Computed values

Formula; System; Theory; Remark; Standard Gibbs energy change at 25 °C [kJ/mol]
aqueous conversion of [Ba(C2O4)(OH)(H2O)6]⁻ (distorted dodecahedral, singlet, ligand bound by 1 carboxyl O) to [Ba(C2O4)(OH)(H2O)4]⁻ (capped trigonal prismatic, singlet, ligand bound by 2 carboxyl O); "balanced by liquid water; ligand, in any protonation state: oxalate"; PBE0-D3(BJ)/SMD//B3LYP-D4 with no outer waters; not checked against measurements; -10.2